Computed values

ZrNiSi (No. 44), (100) facet, 3.9 Å thick
functional: r²SCAN
workfunction: 4.32 eV

Gd3CuSnS7 (No. 173), neutral S-site vacancy (V_S) (site 3 of 3), 24-atom supercell
functional: r²SCAN
total spin magnetic moment of the cell: 42 μ_B
maximum local spin moment: 6.777 μ_B